BaLi2Cl4 in I422, tetragonal | HSE06 hybrid DFT | calculated band gap 6.6 eV
Ni3CuO4 in Pm-3m, cubic | r2SCAN meta-GGA | calculated band gap 0.0 eV
SrRaB2O5 in P4/nbm, tetragonal | HSE06 hybrid DFT | calculated band gap 6.5 eV
ZrCuSiAs-type MnLaAsO in P4/nmm, tetragonal | r²SCAN+rVV10 | calculated band gap 1.0 eV; vs experimental value: band gap = 1.0 eV (approximate)
ZnPtC4N4 in P42/mcm, tetragonal | HSE06 hybrid DFT | calculated band gap 5.5 eV
GaNi2Co3Mn2 in P4mm, tetragonal | r2SCAN meta-GGA | calculated band gap 0.0 eV
YSeF in P4/nmm, tetragonal | r2SCAN meta-GGA | calculated band gap 1.5 eV
Co3Si in P63/mmc, hexagonal | r2SCAN meta-GGA | calculated band gap 0.0 eV; vs experimental value: Co3Si (phase not stated): band gap = 0 eV (metallic, no gap)
Heusler MnNi2Sb in Fm-3m, cubic | DFT (PBE) | calculated band gap 0.0 eV